an YCuOSe(10-14) slab in #166 was studied in learned potential, on a structure that it relaxed and DFT didn't, where its CO adsorption energy from a machine learning potential (structure relaxed with that potential, not DFT) equals -0.42 eV.
The (001) surface of AgCuZnI4 in I-4 was studied in learned potential, on a structure that it relaxed and DFT didn't, where its CO adsorption energy from a machine learning potential (structure relaxed with that potential, not DFT) equals -0.57 eV.
Within learned potential, on a structure that it relaxed and DFT didn't, a Ni2Cu5Zn4(3 1 -2) slab in #12 is found to have a CO adsorption energy from a machine learning potential (structure relaxed with that potential, not DFT) of -1.30 eV.